r2SCAN ΔSCF on r2SCAN+rVV10 geometries predicts that a C atom (bonded to 2 O and C) of intact adsorbed EtCOOH on Si-terminated bare CoSi<sub>2</sub>(111) surface (outermost trilayer Si-Co-Si) (surface concentration Γ = 0.91 nm⁻²) (remark: not checked against measurements; at best metastable, as a reacted form is lower) has a C 1s binding energy shift relative to C bonded to 2 O and C in gas-phase propionic acid, after adding the work function of the adsorbate-free surface of -2.03 eV, an initial-state part of the C 1s shift (relative to C bonded to 2 O and C in gaseous EtCOOH, after adding the adsorbate-free surface's work function) of 2.68 eV and a final-state (screening) part of the C 1s shift (relative to C bonded to 2 O and C in gaseous EtCOOH, after adding the adsorbate-free surface's work function) of -4.71 eV.

ωB97M-V//ωB97X-D3(BJ) gives the gas-phase dissociative ionization e⁻ + InCl2(dmae) → InCl2⁺ + dmae + 2 e⁻ (dmae: 2-dimethylaminoethoxo) (remark: not checked against measurements) a minimum energy thermochemically required for the reaction at 0 K of 12.11 eV.

ωB97M-V/C-PCM//B3LYP-D4 gives the transformation of Si(OH)<sub>3</sub>(OB(OH)<sub>2</sub>) into P(O)(OH)<sub>2</sub>(OB(OH)<sub>2</sub>) by aqueous H<sub>3</sub>PO<sub>4</sub> with Si(OH)<sub>4</sub> as the by-product (undissociated solutes at 1 mol L⁻¹ in pure water, no explicit solvent molecules) (remark: checked against only a few measurements) a free-energy change ΔG from reactants to products at 25 °C of 8.0 kJ/mol.

r2SCAN on HSE06 geometries gives the carbon–tin complex (CO–SnSi) in alpha-quartz SiO<sub>2</sub> (No. 154) (charge +1, spin 1/2, about C1 symmetry, nucleus: Sn with 2 O at 1.97 to 2.30 Å, part of the defect, 3.03 Å from the atom with the most spin) (remark: this charge is never the stable one) a spin density integrated over the atom's Voronoi cell of 0.024 electrons.

PBEsol gives polar Pca21 ZrO<sub>2</sub> containing 6.25 Y atoms per 100 cation sites and 1.56 compensating vacancies per 100 O sites (dopants successively filling adjacent cation sheets normal to [001]) (unclamped Zr<sub>30</sub>Y<sub>2</sub>O<sub>63</sub> supercell, homogeneous polarization inversion that interconverts the polar and nonpolar layers) (remark: the same calculation in r2SCAN+rVV10 missed its lab check; real films switch at far lower fields) an intrinsic E<sub>c</sub> from the steepest slope of the path (forward) of 6.3 MV/cm and an ideal coercive field from the steepest point of the switching energy profile, backward of 5.5 MV/cm.

r2SCAN+rVV10 predicts that the reaction Al-O + CH3OH → Al-OCH3 + H-O of one molecule with one Al-O bond in Al<sub>2</sub>O<sub>3</sub> (amorphous) (pre-reaction complex at one 1.73 Å bond chosen for its low TS energy, attacked Al coordinated by 4 O, leaving O by 3 Al at 127° and 134° to that bond) (remark: a learned potential made the glass; other bonds change too) has a net atomic charge on the attacked Al (Bader) of 2.48 e, a Bader effective charge of the departing O atom of -1.60 e, a partial charge (Bader) on the molecule's O of -1.32 e and a transferred-H Bader charge of 0.66 e.

rev-vdW-DF2 predicts that SiBr<sub>2</sub>(CH<sub>3</sub>)<sub>2</sub>* dissociation into SiBr<sub>2</sub>CH<sub>3</sub>* and CH<sub>3</sub>* on Mo(110) (remark: not checked against measurements) has an energy of reaction with all species adsorbed separately of -0.21 eV.

rev-vdW-DF2 gives an adsorbed Si atom on Al<sub>3</sub>Sc(111) with mixed Al–Sc termination (1.1 Si/nm², most stable site) a maximum displacement of the host atoms of 0.47 Å and a host-lattice strain energy of 0.71 eV.

harmonic transition-state theory on r2SCAN+rVV10//rev-vdW-DF2 predicts that the reaction CHCCHCO* → CCCHCO* + H* on Ru(10-11) (remark: the same calculation in rev-vdW-DF2 missed its lab check on barriers) has a base-10 logarithm of the forward reaction rate constant in s⁻¹ at 200 °C of 3.8, a base-10 logarithm of the forward reaction rate constant in s⁻¹ at 300 °C of 5.5, a base-10 logarithm of the forward reaction rate constant in s⁻¹ at 400 °C of 6.7, a log10 of the reverse rate constant in s⁻¹ at 300 °C, per site at unit coverages of 5.3 and a reactive sticking coefficient at 300 °C (log10) of 0.0.

HSE06 predicts that interstitial Pt in diamond cubic Si (Fd-3m) (charge +1, spin 1/2, about C2h symmetry, nucleus: Si with 4 Si at 2.32 to 2.58 Å and 1 Pt at 2.39 Å, with the most spin, mean of 2 alike) (remark: probably depends on the cell's size) has a spin density integrated over the atom's Voronoi cell of 0.114 electrons, a s-projected spin magnetization within the atom's PAW sphere of 0.003 electrons and a p-orbital spin population in the atom's PAW sphere of 0.045 electrons.

r2SCAN predicts that the vacancy–hydrogen complex (V<sub>Ga</sub>–H<sub>i</sub>) in wurtzite GaN (No. 186) (charge -1, C1 but nearly Cs symmetry, atom: the defect's H, with 1 N as neighbours) has an on-site force constant along the stiffest axis (all other atoms fixed) of 37.2 eV/Å², an on-site force constant along the intermediate principal axis (all other atoms fixed) of 3.89 eV/Å², a self-force constant along the softest principal axis with the rest of the lattice frozen of 3.37 eV/Å² and a harmonic ZPE(H) − ZPE(D) of 91 meV.

LAK on r2SCAN geometries gives an O atom (bonded to 1 In, 1 Ga and 2 Zn at 1.87 to 2.38 Å) in a-InGaZnO<sub>4</sub> (quenched, defect-free, sample ID 7) (remark: such values missed their lab check; a learned potential made the glass) a ¹⁷O QCC (C_Q) of 3.95 MHz.

r2SCAN+rVV10 gives a freestanding ZrO<sub>2</sub> membrane with (100) faces and 6 cation layers, derived from the monoclinic P21/c polymorph (in-plane lattice: relaxed, reference area: as cut, surfaces: bare) (remark: not checked against measurements) a mean bond length in cation plane 1 from each surface, averaged over both sides of 2.086 Å, a mean bond length in cation plane 2 from each surface, averaged over both sides of 2.138 Å and a mean bond length in cation plane 3 from each surface, averaged over both sides of 2.143 Å.

DD-r2SCAN predicts that the vacancy–hydrogen complex (V<sub>Mg</sub>–H<sub>i</sub>) in Mg1 O1 (No. 225) (most stable geometry for each charge state) (remark: the supercell may bias an open shell's anisotropy; not checked against measurements) has a lowest (most negative or least positive) strain derivative of the formation energy among defect orientations, (001) biaxial tension, q = 0 of -93 meV/%, a largest (most positive or least negative) strain derivative of the formation energy among defect orientations, (001) biaxial tension, q = 0 of -4 meV/%, a lowest slope of formation energy vs. tensile strain among defect orientations, uniaxial stress along [110], charge 0 of -44 meV/% and a dE_f/dε for uniaxial stress ∥ [110] (ε > 0 in tension, q = 0, max. over orientations) of -2 meV/%.

B2GP-PLYP-D3(BJ)//ωB97X-D3(BJ) predicts that the gas-phase dissociative electron attachment e⁻ + WHF → WH⁻ + F (remark: not checked against measurements; spin-contaminated) has a minimum energy thermochemically required for the reaction at 0 K of 4.85 eV.

r2SCAN-D4/SMD//B3LYP-D4 with no outer waters predicts that the aqueous conversion of [Cu(C2H7NO)(H2O)2]⁺ (T-shaped, singlet, ligand bound by 1 amine N, protonated at alcohol O) to [Cu(C2H7NO)(H2O)3]⁺ (seesaw, singlet, ligand bound by 1 amine N, protonated at alcohol O) (balanced by liquid water; ligand, in any protonation state: ethanolamine) (remark: not checked against measurements) has a standard Gibbs energy change at 25 °C of 9.4 kJ/mol.